Q: What does DFT-PBEsol give for the (010) surface plane of ordered PbS<sub>0.8</sub>Te<sub>0.2</sub> (Immm) (film 12.1 angstroms in thickness)?
A: The surface energy is 0.15 J/m2.

Q: What does GFN1-xTB (tight binding) give for ordered In<sub>0.125</sub>Ga<sub>0.875</sub>P<sub>0.75</sub>As<sub>0.25</sub> (Cm)?
A: The bulk modulus is 68 GPa.

Q: What does DFT-PBEsol give for ZnRhIrTa (I-4m2)?
A: The elastic constant C33 is 359.3 GPa, the elastic constant C44 is 128.8 GPa and the Poisson's ratio (Hill average) is 0.331.

Q: What does DFT-r2SCAN give for a neutral O interstitial in Nb4NiP (P4/mcc) (24-atom cell)?
A: The density of states within about 0.4 eV of the Fermi level is 0.720 states/eV per atom.

Task: estimate the DFT-PBEsol result for Zr substituting for Sr (14-fold site) in Sr<sub>5</sub>As<sub>3</sub> (P6<sub>3</sub>/mcm) (substituted fraction x = 1/30).
Answer: density of states within about 0.4 eV of the Fermi level 0.384 states/eV per atom

Q: What does SevenNet-l3i5 (machine-learned potential) give for the (001) surface of Ta5Ru6Ni (Immm) (12.8 Å film)?
A: The surface energy is 1.94 J/m2.

Task: estimate the BLYP+U result for S substituting for O in K3FeO2 (P41212) (1 in 8).
Answer: net spin moment of the cell 12 μB and largest spin moment on one atom 2.947 μB

Q: What does HSE12 give for the (11-20) surface plane of SnLiRbCl<sub>6</sub> (P312) (film 13.0 angstroms in thickness) (remark: doubtful: it includes the strain energy of another functional's geometry)?
A: The surface energy is 0.21 J/m2.

Task: estimate the DFT (LDA) result for the (11-20) surface of Ge5SSe3Te (R3m) (7.9 Å film) (remark: doubtful: it includes the strain energy of another functional's geometry).
Answer: surface energy 0.44 J/m2

Task: estimate the DFT-HSE06 result for a neutral Nb antisite on the Sc site in NbSc<sub>3</sub>O (Pm-3m) (40-site supercell, all Δμ = 0 relative to the elemental phases) (remark: doubtful: it includes the strain energy of another functional's geometry).
Answer: formation energy 0.15 eV

Q: What does DFT-HSE06 give for InSbS<sub>3</sub>Se (P1)?
A: The calculated band gap is 2.78 eV.

Task: estimate the DFT-HSE06 result for Sb substituting for As in La2AsSe (Pmmn) (1 in 8).
Answer: density of states within about 0.4 eV of the Fermi level 0.304 states/eV per atom